When a substitutional H impurity at the O site (site 3 of 4) in Zn₃Ta₂O₈ (C2/c) (substitution level 1/16) is calculated with r²SCAN+rVV10, the substitutional energy is 5.71 eV. We ran HSE06 on a substitutional W impurity at the Al site (site 3 of 3) in MoAl₅ (P6₃22) (substitution level 1/30) and found that its substitutional energy is 1.48 eV. We ran SevenNet-l3i5 (machine-learned potential) on a substitutional Te impurity at the In site in CuAu-ordered copper indium sulfide (substitution level 1/8) and found that its substitutional energy is 2.25 eV. When a substitutional Rh impurity at the Ir site in CrIrGa₂ (Fm3̄m) (substitution level 1/8) is calculated with SCAN+rVV10 (remark: doubtful: it includes the strain energy of another functional's geometry), the substitutional energy is -0.26 eV.